Mg₃CdHf₄Ni₆ (space group Pm), keeping the Mg₃CdHf₄Pt₆ lattice by DFT-r2SCAN (remark: doubtful: the average over energy may be far from the value at the Fermi level itself, and can even change the other way) -> average DOS within approximately ±0.4 eV of the Fermi level 0.684 states/eV per atom
CuNiO₂ (space group Pmmm), ε = +1% along [010], all other strain components zero by HISS -> average DOS within approximately ±0.4 eV of the Fermi level 0.206 states/eV per atom